Calculated properties

crystal  symmetry  case  method  remark  result
F4 H1 Li5  R-3m, #166  (0001) plane strained biaxially by +3%  HSE06 hybrid DFT  -  calculated direct gap E_g,dir 6.961 eV; orientationally averaged effective hole mass (harmonic average) 1.496 m_e; E(ε) − E(0) 6.151 meV atom⁻¹; ⟨σ_∥⟩ (tension positive) 4.359 GPa
Al3 Ir2 Pt1  P4/mmm, #123  -  TPSS  -  average DOS within approximately ±0.2 eV of the Fermi level 0.207 states/eV per atom
Bi4SeSTe4  C2/m  C2/m order with 100% unlike pairs  PET-MAD-S 1.6+D3(BJ) (machine-learned potential)  -  enthalpy of formation -0.3 eV atom⁻¹
B2 Ni3  P4/mbm, #127  under 6 GPa pressure  DFT (PBEsol)  -  V/N 8 Å³ per atom
La2Pd3CuSi4  P-4m2  -  PET-OMAD-S (machine-learned potential)  -  bulk modulus 118 GPa
CTe2  Pnma  -  HSE06+D3  doubtful: two programs disagree under rVV10  cell parameter a 9.362 Å
Au5 Co1  P4/mmm, #123  -  DFT (PBEsol)  -  enthalpy of formation 0.1 eV atom⁻¹
As1 Cl3  R-3, #148  under 8 GPa pressure  PET-MAD-S 1.6+D3(BJ) (machine-learned potential)  without LO-TO splitting  ω_max(Γ) 383 cm⁻¹
Mg1 O6 Sn2 Sr1  R3, #146  -  mBJ  -  orientationally averaged effective hole mass (harmonic average) 3.675 m_e
Au1 Cu3 Dy1 Pd1  R3m, #160  -  HSE06 hybrid DFT  -  net magnetization 0.9 μ_B/atom
Pt2 Se3 Ta1 Te3  P3m1, #156  -  HSE06+D3(BJ)  -  calculated energy gap 0.0 eV
In2GaAlSb2As2  Cm  -1.6% uniaxial strain along [001]  r2SCAN meta-GGA  -  calculated direct gap E_g,dir 0.419 eV
HfZr3P4  P3m1  -  vdW-DF  doubtful: it includes the strain energy of another functional's geometry  energy relative to the P-3m1 ordering -1.283 meV atom⁻¹
Mo3 Se2 Te6 Zr1  P3m1, #156  -  vdW-DF2  -  V/N 29 Å³ per atom
ordered SnS0.25Se0.5Te0.25  P4/mmm, #123  -  PET-MAD-S 1.6 (machine-learned potential)  -  enthalpy of formation -0.4 eV atom⁻¹
ordered Zn2Si0.5Ge0.5O4  C2/m, #12  -  mBJ  -  calculated energy gap 3.6 eV
C2 Mg1 Ni1  P4/nmm, #129  -  HSE06 hybrid DFT  without LO-TO splitting  ω_max(Γ) 1635 cm⁻¹
MgLi2SiS4  Ama2  -  r2SCAN meta-GGA  doubtful: the gap is so narrow that the bands may be inverted  average electron effective mass 0.37 m_e
Bi3 Ca4 O14 Sb1  C2/m, #12  -  DFT (PBEsol)  -  V/N 14 Å³ per atom
PdIn2  Fm-3m  -  DFT (PBEsol)  -  enthalpy of formation -0.4 eV atom⁻¹
Ag2 Cu5  I4/mmm, #139  initial space group: Immm  vdW-DF-C09  doubtful: it includes the strain energy of another functional's geometry  enthalpy of formation 0.1 eV atom⁻¹
RuInF6  R-3m  -  optPBE-vdW  not the ground state  largest on-site spin moment 2.010 μ_B
Pt1 S6 Ti1 V1  Cm, #8  -3% equibiaxial strain in (010), other strain components zero  r²SCAN+D3(BJ)  -  average nearest-neighbour interatomic distance 2.329 Å; d_min(Ti–first shell) 2.328 Å; maximum distance from Ti to its first-shell neighbors 2.482 Å
CaBNO5  P3121  -  SevenNet-l3i5 (machine-learned potential)  without LO-TO splitting  ω_max(Γ) 1217 cm⁻¹
Ca4O3  R-3m  at 4 GPa  r2SCAN meta-GGA  -  V/N 16 Å³ per atom
Ag3 Ti1 Zr2  P4/mmm, #123  -  DFT (PBEsol)  -  speed of sound (shear waves, polycrystal) 2.161 km s⁻¹; Θ_D (elastic) 275.5 K
ZnPbTe2  P4/mmm  -  DFT (PBEsol)  -  wavenumber of the lowest-lying optical phonon at the Brillouin zone centre (negative if imaginary) -73.61 cm⁻¹
Se3 Sn2 Zn1  Immm, #71  -  r2SCAN meta-GGA  -  average DOS within approximately ±0.2 eV of the Fermi level 0.084 states/eV per atom
Ag2 Mg1 Se4 Zr1  I-4, #82  (001) plane strained biaxially by +1.2%  AM05  -  average electron effective mass 0.68 m_e
C12H12N2Te2  P-1  at 3 GPa  HISS+SOC  -  calculated energy gap 2.2 eV
Ca2 Ni11 Pd1 V2  I4/mmm, #139  -  SevenNet-0 (machine-learned potential)  without LO-TO splitting  ω_max(Γ) 294 cm⁻¹
FePd2PtNi4  Pmmm  -  PET-OMat-S (machine-learned potential)  -  Voigt–Reuss–Hill shear modulus 76.57 GPa; Young's modulus (Voigt–Reuss–Hill average) 200.1 GPa; ν (Hill average) 0.306; aggregate compressional wave velocity V_P 4.913 km s⁻¹; speed of sound (shear waves, polycrystal) 2.596 km s⁻¹; Θ_D (elastic) 369.7 K